Computed values

[PBEsol ΔSCF on r²SCAN+rVV10 geometries] bare monoclinic HfO2(-111), Cl atom (bonded to Si, and to Hf of the surface; Cl-Si 2.37 Å, Cl-surface Hf 2.70 Å; one of 2 alike) of intact adsorbed Si2Cl6, coverage 0.76 per nm² (remark: not checked against measurements; at best metastable, as a reacted form is lower): Cl 2p3/2 binding energy minus that of Cl bonded to Si in gaseous Si2Cl6 = -2.69 eV